Calculated properties

Calculations on RhBaGe2 (space group Cmcm, no. 63) with DFT (r2SCAN) yield a plasma frequency ω_p of 3.92 eV, a Fermi-surface rms average of v_F of 5.13 ×10⁵ m/s, a λ × ρ_0 of 16.9 ×10⁻¹⁶ Ω m², a minimum unscreened plasma frequency of 2.40 eV, a maximum plasma frequency of 5.31 eV and a ρ_0λ along the best axis of 9.15 ×10⁻¹⁶ Ω m². With DFT (r2SCAN), we obtain for Cu2Ni6N (space group Fm-3m, no. 225) a plasma frequency ω_p of 3.35 eV, a Fermi-surface rms average of v_F of 2.44 ×10⁵ m/s and a λ × ρ_0 of 11.5 ×10⁻¹⁶ Ω m². Calculations on Zr2Ta4Zn3C3 (space group C2/c) with DFT (r2SCAN) yield a plasma frequency ω_p of 2.51 eV, a Fermi-surface rms average of v_F of 2.91 ×10⁵ m/s, a λ × ρ_0 of 24.3 ×10⁻¹⁶ Ω m², a minimum unscreened plasma frequency of 2.25 eV, a maximum plasma frequency of 2.94 eV and a ρ_0λ along the best axis of 17.6 ×10⁻¹⁶ Ω m². Calculations on Co3Fe2Mn (space group P4/mmm, no. 123) with DFT (r2SCAN) yield a plasma frequency ω_p of 4.73 eV, a Fermi-surface rms average of v_F of 8.26 ×10⁵ m/s, a λ × ρ_0 of 19.2 ×10⁻¹⁶ Ω m², a minimum unscreened plasma frequency of 4.57 eV, a maximum plasma frequency of 5.04 eV and a ρ_0λ along the best axis of 17.8 ×10⁻¹⁶ Ω m².